substitutional Sn on the N site (Sn_N) in freestanding monolayer h-BN by rev-vdW-DF2 (remark: depends on the cell's size; a lower bound, as the guest's own compounds aren't counted; not checked against measurements) -> formation energy E_f of the neutral defect in the B-rich limit, relative to alpha-Sn 5.65 eV, formation energy E_f of the neutral defect in the N-rich limit, relative to alpha-Sn 8.20 eV
gaseous WOCl3, name: trichlorooxotungsten by ωB97M-V//ωB97X-D3(BJ) -> energy of the optimised cation relative to the vertically ionised molecule -0.46 eV, energy change of the anion on relaxation from the neutral geometry -0.43 eV
clean Ir(111), ordered monolayer of the phosphonic acid C12H27O3P (R-PO(OH)2 → RPO3H* + ½ H2, R = dodecyl), 3.93 molecules/nm², 1 per cell by optB88-vdW on rev-vdW-DF2 geometries (remark: not checked against measurements; a thicker slab probably binds a little more strongly) -> reaction energy per molecule relative to the uncoated surface and gas-phase molecules (negative = favorable) -2.74 eV
amorphous InGaZnO4 of low density (5.24 g/cm³), O atom (neighbours Ga at 1.87 Å (which has 4 O), Zn at 1.88 Å (4 O), In at 2.07 Å (3 O); 3.45 Å from the defect) at an O vacancy holding one H (charge 0; as H on metal; the missing O was bonded to 2 Ga and 2 Zn; nearest metals Ga at 1.7 Å, Zn at 2.5 Å, Ga at 2.9 Å, In at 3.3 Å and Zn at 3.5 Å) by DFT (r2SCAN) (remark: a learned potential made the glass; this form is never the stable one in HSE06) -> site-projected s spin magnetisation (PAW sphere) 0.005 electrons, p-orbital spin population in the atom's PAW sphere 0.047 electrons
LuCd₃ (Cmcm, No. 63), r²SCAN meta-GGA geometry, axes labelled b, a, c from longest to shortest by DFT (PBEsol) -> G/A (ballistic) across (001) 0.578 ×10¹⁵ S/m², G/A (ballistic) across (100) 0.396 ×10¹⁵ S/m², G/A (ballistic) across (010) 0.451 ×10¹⁵ S/m², G/A (ballistic) across (110) 0.404 ×10¹⁵ S/m², G/A (ballistic) across (101) 0.540 ×10¹⁵ S/m², G/A (ballistic) across (011) 0.565 ×10¹⁵ S/m²
amorphous HfO2 on amorphous InGaZnO4, In atom (bonded to 5 O at 2.09 to 2.21 Å; 2.5 Å from the defect's centre; 3.7 Å into the amorphous InGaZnO4 from the interface) at interstitial H (charge +1; 5.8 Å into the amorphous InGaZnO4 from the interface) in a stack by HSE06 ΔSCF (remark: atoms' shifts narrowly missed their lab check; one small model of the interface; includes a wider rearrangement of the stack) -> ΔBE(In 3d) vs. the interior mean of defect-free amorphous InGaZnO₄ 0.41 eV
amorphous indium gallium zinc oxide with an atomic ratio of In:Ga:Zn = 1:4:1, Zn atom (neighbours O at 1.88, 1.99, 2.10, 2.12 and 2.39 Å; H at 1.77 Å; nearest metal Ga at 2.70 Å; 1.77 Å from the defect) at an O vacancy holding two H (charge +1; as two H on metals; the missing O was bonded to 3 Ga and 1 Zn; nearest metals Ga at 1.8 Å, Ga at 2.0 Å, Ga at 2.4 Å, Zn at 2.5 Å and Ga at 3.5 Å) by DFT (r2SCAN) (remark: a learned potential made the glass; the structure isn't a minimum in HSE06; the isotropic part lacks core polarization; this form is never the stable one in HSE06) -> isotropic ⁶⁷Zn hyperfine coupling constant -36.7 MHz, smallest-magnitude principal value of the ⁶⁷Zn hyperfine tensor -15.1 MHz, intermediate-magnitude principal component of the zinc-67 hyperfine interaction -36.5 MHz, ⁶⁷Zn hyperfine coupling Azz (largest-magnitude principal value) -58.4 MHz
Rh (fcc) STGB Σ13 [001] (510) by PBEsol + Landauer transport (remark: the same calculation in r2SCAN missed its lab check) -> areal resistance 0.344 fΩ m², mean reflection coefficient for electrons 44.8 %, Landauer G/A 1.302 ×10¹⁵ S/m²
Al adatom on the Al-terminated (111) surface of CsCl-type NiAl, non-reconstructed surface, lowest-γ termination by RPBE (remark: the same calculation in r2SCAN missed its lab check on pure metals' adatoms; this ideal face wouldn't be stable in equilibrium) -> hopping barrier 0.62 eV, Arrhenius activation energy for diffusion (formation + migration), stoichiometric material at 300 °C 1.06 eV
clean Si(001)-(2×1) under +3.0% biaxial strain, reaction Ge2H6(g) → GeH3* + GeH3* (dissociative adsorption; the two halves go to facing atoms of two dimer rows) at whichever two nearby dimer atoms give the lowest path (bare Si and bare Si), 2.51 nm² supercell by RPBE//r²SCAN+rVV10 (remark: r2SCAN+rVV10 missed its lab check on barriers; the path was followed in a higher electronic state) -> Ea (relative to the adsorbed state) 0.66 eV, apparent barrier referenced to separated reactants 0.72 eV, backward reaction barrier 2.28 eV, overall energy barrier (largest rise from any state to a later one) 0.72 eV
atomic H adsorbed on Ge(100)-(2×1), with one OH and one H on each dimer, and every OH on the same side of the row, coverage 0.78 per nm², reacted: OH2 (with OH from the surface, unbound) by rev-vdW-DF2//r²SCAN+rVV10 (remark: not checked against measurements; other products may be lower) -> reactive adsorption energy E_ads vs. gas-phase adsorbate (more negative = stronger binding) -2.02 eV
formation of the PCl(NCO)⁺/Cl⁻ ion pair in electron collisions with free PCl₂(NCO) molecules by r²SCAN-D4//ωB97X-D3(BJ) (remark: not checked against measurements) -> reaction threshold energy from thermochemistry at 0 K 7.97 eV
bare Cu(111), surface Cu atom (bonded to 9 Cu, and to O of the adsorbate; 0.1 Å above the adsorbate-free surface's top heavy atom) beside intact adsorbed MeSO3H, coverage 1.14 per nm² by PBEsol ΔSCF on r²SCAN+rVV10 geometries (remark: its lab check passed, but had no case like this) -> Cu 2p3/2 core-level binding energy relative to EF (calibrated against one experimental peak) 932.42 eV, binding energy offset of the copper 2p3/2 photoemission peak from the substrate's own peak -0.39 eV
isolated Rb⁰–Sb⁰ atom pair, lowest electronic state obtained, classical binary collision, repulsive part of the potential only, energy in the centre-of-mass frame by scalar-relativistic Hartree-Fock (remark: not checked against measurements) -> momentum transfer cross-section σmt at a collision energy of 100 eV 5.59 Å², momentum transfer cross-section σmt at a collision energy of 300 eV 3.37 Å², momentum transfer cross-section σmt at a collision energy of 1000 eV 1.84 Å², momentum transfer cross-section σmt at a collision energy of 3000 eV 0.964 Å²
hydroxylated α-cristobalite SiO₂(101) (single silanols, 4.9 OH/nm²), O atom (in Cl3H2Hf2O3; bonded to H and 2 Hf) of the adsorbed product of the step Hf-O-H* + HfCl4 → Hf-O-HfCl3* + HCl (earlier: HfCl4 binds at O-H and loses Cl as HCl, then H2O replaces the grafted group's Cl with OH, releasing HCl (three times)), at a coverage of 0.61/nm² by r²SCAN+rVV10 (remark: the product may have lower forms) -> r(O-H) 0.96 Å, distance from O to its nearest bonded Hf neighbour 2.08 Å, longest O-Hf bond distance 2.19 Å, vertical offset Δz from the highest non-H atom of the pre-adsorption surface 2.4 Å
reaction RuCl₄* + Al* → RuCl₃* + AlCl* on the Ru(0001) surface by harmonic transition-state theory on rev-vdW-DF2 (remark: this method missed its lab check on barriers; further bonds break past the saddle) -> base-10 logarithm of the per-site forward rate constant in s⁻¹ at 200 °C and unit coverages 9.3, base-10 logarithm of the per-site forward rate constant in s⁻¹ at 300 °C and unit coverages 9.9, base-10 logarithm of the per-site forward rate constant in s⁻¹ at 400 °C and unit coverages 10.3, base-10 logarithm of the per-site reverse rate constant in s⁻¹ at 300 °C and unit coverages 6.4
clean W(110), reaction HfCp(NMe2)3 → C11H22HfN3* + H* (by C-H scission; HfCp(NMe2)3 = (cyclopentadienyl)tris(dimethylamido)hafnium) at a full inhibitor layer of butanethiol (bound by BuSH → C4H9* + S* + ½ H2; 2.7 per nm²), surface cell area 1.48 nm² by r²SCAN+rVV10 (remark: not checked against measurements; the inhibitors move aside, over an unknown barrier) -> reaction energy from the separated reactants to the adsorbed products -0.42 eV
YPtP (P-6m2), r2SCAN structure by PBEsol + Boltzmann transport with a constant relaxation time (remark: the same calculation in r2SCAN missed its lab check on Hall coefficients for a constant mean free path; a component's sign depends on the scattering that is assumed) -> ordinary low-field Hall coefficient RH for B ∥ a at 295 K (negative for electrons) 0.467 ×10⁻¹⁰ m³/C, ordinary Hall resistivity per unit field ρH/B at 295 K for weak B along c (negative for electron-like conduction) 13.6 ×10⁻¹⁰ m³/C, direction-averaged initial slope dρ_H/dB of the ordinary Hall resistivity at 295 K (negative if electron-like) 4.86 ×10⁻¹⁰ m³/C
F⁻ binding to [CeF₃(H₂O)₅]⁺ in water (giving [CeF₄(H₂O)₄] + H₂O) by r²SCAN-D4/SMD//B3LYP-D4 with 12 explicit outer waters (remark: the same calculation in ωB97M-V/SMD missed its lab check; the method's mean absolute error on like measurements is 1.9 log units) -> binding constant expressed as log10 K at 25 °C 4.5
one additional N atom incorporated in an amorphous Ta₃₆Si₁₄N₅₀ matrix, energetically preferred site, mean of the cells by DFT (r2SCAN) (remark: a learned potential made the glass) -> distance from N to the nearest host atom 1.74 Å, coordination number of N 4
gas-phase reaction PMe2(OH) → PMe2 + OH by a collision-limit estimate on CCSD(T)//PBE0-D3(BJ) (remark: not checked against measurements) -> maximum possible log10 k∞ at 200 °C, k∞ in s⁻¹ -26.1, maximum possible log10 k∞ at 300 °C, k∞ in s⁻¹ -18.4, maximum possible log10 k∞ at 400 °C, k∞ in s⁻¹ -13.0
gas-phase ion-pair formation e⁻ + WCl5(NCMe) → WCl4(NCMe)⁺ + Cl⁻ + e⁻, NCMe: acetonitrile by r²SCAN-D4//ωB97X-D3(BJ) (remark: not checked against measurements) -> reaction threshold energy from thermochemistry at 0 K 6.38 eV
silicon–hydrogen bond cleavage in Si(OH)F₂-H by HF under aqueous conditions, explicit solvation by 3 further H2O, 1 mol dm⁻³ etchant, associative mechanism as an alternative to the lowest route found by DLPNO-CCSD(T)/CBS//B3LYP-D4 plus ωB97M-V/SMD solvation (remark: this method missed its lab check) -> Gibbs free energy barrier at 25 °C (largest rise from the reactants or any preceding minimum) 75.7 kJ/mol
interstitial fluorine in amorphous indium gallium zinc oxide (In:Ga:Zn = 10:1:1), charge -1, as a fluoride ion, with F bonded to In at 2.24 Å, Zn at 2.42 Å, In at 2.50 Å, In at 2.64 Å by DFT (r2SCAN) (remark: a learned potential made the glass) -> highest defect-mode frequency in the harmonic, fixed-host approximation 284 cm-1, Bader partial charge on that fluorine -0.82 e